| Compound | Symmetry | Case | Method | Spin-up minus spin-down electron count in the atom's Voronoi cell [electrons] |
|---|---|---|---|---|
| monoclinic hafnia | P2$_{1}$/c | (Nb$_\text{Hf}$ + Lu$_\text{Hf}$) complex, charge +1, spin 1/2, about C1 symmetry, nucleus: Hf with 7 O at 2.06 to 2.18 Å, 2.16 Å from the atom with the most spin | PBEsol on HSE06 geometries | -0.010 |